{"compound": "Sc₃PdGa₂", "system": "(101) film, ~9 Å slab cut parallel to the {310} planes of the cubic parent structure", "method": "GGA-PBEsol", "work function [eV]": 3.64}
{"compound": "hexagonal Hf₄GeC₂Bi(11-20) slab", "space_group": "P-6m2", "system": "film thickness 8.3 Å", "method": "GGA-PBEsol", "work function [eV]": 3.89}
{"compound": "SrMg2InSn", "space_group": "I4mm", "system": "(100) surface, 4.7 Å film", "method": "r2SCAN+SOC", "work function [eV]": 3.43}
{"compound": "L10 NiFe", "space_group": "P4/mmm", "system": "(110) surface, 8.7 Å film", "method": "GGA-PBEsol", "work function [eV]": 4.73}
{"compound": "cubic TiFeIrGa(110) slab", "space_group": "F-43m", "system": "film thickness 6.3 Å", "method": "vdW-DF2", "work function [eV]": 4.92}
{"compound": "Mg2InN", "system": "(11-20) film, about 8 Å thick (on the ordered crystal's own axes), with Tl for the outermost In", "method": "EV93", "work function [eV]": 3.24}
{"compound": "W2GeSi3", "space_group": "P21/m", "system": "(010) surface, 9.1 Å film", "method": "r²SCAN", "work function [eV]": 4.36}
{"compound": "orthorhombic Ru₃Ir(100) slab", "space_group": "Pmmn", "system": "film thickness 6.4 Å", "method": "LDA", "work function [eV]": 5.54}
{"compound": "Mn₂AlO₆", "system": "(10-10) film, ca. 8 Å thick, in the ordered crystal's own setting, outermost Mn sites occupied by Zn", "method": "HSE06", "work function [eV]": 5.82}
{"compound": "orthorhombic BaVS₃(010) slab", "space_group": "Cmc2₁", "system": "film thickness 5.7 Å", "method": "GGA-PBEsol", "work function [eV]": 3.43}
{"compound": "tetragonal TaFe₂Pt(100) slab", "space_group": "I-4m2", "system": "film thickness 3.7 Å", "method": "r²SCAN", "work function [eV]": 4.34}
{"compound": "VGeO4", "space_group": "I41md", "system": "(110) surface, 4.4 Å film", "method": "GGA-PBEsol", "work function [eV]": 5.54}